Calculated properties

With HSE06-D3(BJ)//r²SCAN+rVV10, we obtain for the reaction CoCl2(NH3)* + NH3(g) → CoCl2(NH3)2* at a top Co atom (originally bonded to 5 O) on clean CoO(100) (surface unit cell of 1.42 nm²) (remark: not checked against measurements) a reaction energy of the ligand's uptake of -0.40 eV.
Calculations on N(B) in zinc blende BN (charge +1, spin 1/2, about C3v symmetry, nucleus: N with 3 B at 1.51 Å, with the most spin) with HSE yield an isotropic ¹⁴N hyperfine coupling a of 74.3 MHz, an axial ¹⁴N hyperfine coupling b (A∥ = a + 2b) of 32.2 MHz, a quadrupole coupling eQVzz/h of ¹⁴N of 1.26 MHz, a field-gradient asymmetry η of 0.00, a net spin on the atom (in its Voronoi cell) of 0.561 electrons and a net s spin on the atom (in its PAW sphere) of 0.032 electrons.
Calculations on a Ge(Si)-Nᵢ pair in Si (net spin moment: 1 μB for charge 0, 0 μB for charge -1, metastable defect configuration for charge -1) with r²SCAN (remark: one charge would lose its carrier to a band; such values missed their lab check) yield a relaxation energy (charge 0, from the geometry of charge -1) of 0.17 eV, a Huang Rhys factor (charge 0, from the geometry of charge -1) of 9.0, an effective phonon energy (charge 0, along the 0/-1 configuration coordinate) of 19 meV, a relaxation energy (charge -1, from the geometry of charge 0) of 0.11 eV, a Huang Rhys factor (charge -1, from the geometry of charge 0) of 7.0 and an effective phonon energy (charge -1, along the 0/-1 configuration coordinate) of 16 meV.
With HSE06 on r²SCAN geometries, we obtain for an O atom (bonded to 3 Ga at 1.84 to 2.05 Å) in amorphous Ga-Zn mixed oxide with a molar Ga-to-Zn ratio of 1:2 (quenched, defect-free, sample ID 5) (remark: such values missed their lab check; a learned potential made the glass) a quadrupole coupling C_Q of ¹⁷O of 4.66 MHz.
Calculations on the reactant complex of the gas-phase oxidative addition Ru(CH2CHCH2)2 + HI → RuH(CH2CHCH2)2I (singlet) with ωB97X-D3(BJ) yield a I-H distance (bond that the reaction breaks) of 1.62 Å, a I-H Mayer bond order (bond that the reaction breaks) of 0.93, a Ru-I distance (bond that the reaction forms) of 2.62 Å, a Ru-I Mayer bond order (bond that the reaction forms) of 0.53, a Ru-H distance (bond that the reaction forms) of 3.50 Å and a Ru-H Mayer bond order (bond that the reaction forms) of 0.03.
Calculations on As(P) in cubic BP (neutral charge state) with r²SCAN + T-matrix (remark: not checked against measurements) yield a lowest resonant phonon-scattering frequency (sharp or broad, from the scattering phase shifts) of 6.3 THz.
With HSE, we obtain for Rh(Mo) in rhombohedral MoS₂ a highest stable charge of 1 e.
With LAK on r²SCAN geometries, we obtain for an O atom (bonded to 2 Ga and 1 Zn; 2.58 Å from the defect) at interstitial H (charge -1; as a hydroxyl; nearest metals Ga at 2.5 Å, Zn at 2.5 Å, Ga at 2.5 Å, Ga at 2.5 Å and Ga at 2.7 Å) in a-InGaZnO (In:Ga:Zn = 1:4:1) (remark: such values missed their lab check; a learned potential made the glass; metals trap two of the electrons, and in HSE06 such forms are almost never as stable as charge +1; includes a lasting rearrangement of the glass) a quadrupole coupling C_Q of ¹⁷O of 4.95 MHz.
Calculations on the aqueous conversion of [Pb(C2H7NO)(OH)(H2O)]⁺ (seesaw, singlet, ligand bound by 1 alcohol OH and 1 amine N, protonated at coordinated alcohol O) to [Pb(C2H6NO)(H2O)3]⁺ (square pyramidal, singlet, ligand bound by 1 alcohol O and 1 amine N) (balanced by liquid water; ligand, in any protonation state: ethanolamine) with ωB97M-V/SMD//B3LYP-D4 with 12 explicit outer waters and a learned potential's vibrations (remark: not checked against measurements; unsure by about 10 kJ/mol) yield a standard Gibbs energy change at 25 °C of 7.0 kJ/mol.
Calculations on one F atom + free-standing SV graphene (one C vacancy) with rev-vdW-DF2 on r²SCAN+rVV10 geometries (remark: r2SCAN+rVV10 missed the one such barrier measured; partly strain, at r2SCAN+rVV10's lattice constant) yield an energy relative to an adatom on the pristine sheet (at the transition state for passing through) of 0.02 eV.
Calculations on an ordered monolayer of the alkyne C8H6 (R-C≡CH → RCC* + ½ H2, R = phenyl) on Au(111) (clean surface) (4.58 molecules/nm², 2 per cell) with rev-vdW-DF2 (remark: this kind of calculation missed its lab check; such changes were mostly too negative; without the herringbone reconstruction) yield a change in work function on coating of -2.05 eV.
Calculations on an O atom (bonded to 2 In and 1 Ga at 1.84 to 2.12 Å) in a-InGaZnO (In:Ga:Zn = 10:1:1) (quenched, defect-free, sample ID 5) with r²SCAN (remark: such values missed their lab check; a learned potential made the glass) yield a quadrupole coupling C_Q of ¹⁷O of 5.33 MHz and a field-gradient asymmetry η of 0.36.
Calculations on the acid dissociation [Y(SO₄)(H₂O)₇]⁺ ⇌ [Y(SO₄)(OH)(H₂O)₆] + H⁺ in water (ligand, in any protonation state: sulfate) with ωB97M-V/SMD//B3LYP-D4 with 12 explicit outer waters (remark: this method missed its lab check; the method's mean absolute error on like measurements is 1.6 log units) yield a pKa at 25 °C of 6.2 and a standard Gibbs energy of reaction at 25 °C of 35.2 kJ/mol.
With PBE0-D3(BJ)/SMD//B3LYP-D4, we obtain for Al–O bond cleavage by Cl⁻ in the aluminum silicate cluster model Al(OH)₂(H₂O)-OSi(OH)₃ in aqueous solution (3 additional explicit waters, etchant concentration 1 mol/L, via initial coordination of the entering group to the metal) (remark: this method missed its lab check; includes the metal's uptake of water; the metal may hold too few waters; forms with a further bridge, which can be much lower, were left out) a Gibbs energy of the first transition state relative to the separated reactants (Al-Cl forms and H transfer, 25 °C) of 20.4 kJ/mol.
Calculations on the reaction Mo(C6H6)* → Mo(cyclo[CCHCHCHCHCH])* + H* on Mo/Si-terminated tetragonal MoSi2(110) with harmonic transition-state theory on r²SCAN+rVV10//rev-vdW-DF2 (remark: the same calculation in rev-vdW-DF2 missed its lab check on barriers) yield a log10 of the forward rate constant in s⁻¹ (200 °C) of 2.0, a log10 of the forward rate constant in s⁻¹ (300 °C) of 3.8, a log10 of the forward rate constant in s⁻¹ (400 °C) of 5.0 and a log10 of the backward rate constant in s⁻¹ (300 °C, per site at unit coverages) of 7.9.
Calculations on gaseous SeCl(NHtBu) (name: (tert-butylamido)chloroselenium) with ωB97M-V//ωB97X-D3(BJ) yield a Se 4p share of the extra electron's orbital in the fragmented anion of 45 %, a N 2p share of the extra electron's orbital in the fragmented anion of 36 %, a Cl 3p share of the extra electron's orbital in the fragmented anion of 12 %, a C 2p share of the extra electron's orbital in the fragmented anion of 4 % and a root-mean-square radius of the extra electron's orbital in the fragmented anion of 2.1 Å.